Calculated properties

Si4 Ti3 Zr1 (Pm), aluminum at the silicon position (AlSi) (site 1 of 4), 12.5% Al substitution
functional: r²SCAN
density of states within about 0.4 eV of the Fermi level: 0.397 states/eV per atom

Mo1 N4 Ta1 W2 (Amm2), carbon at the nitrogen position (CN) (next to 2 Ta and 4 W), 8.33% C substitution
functional: PBEsol
density of states within about 0.4 eV of the Fermi level: 0.408 states/eV per atom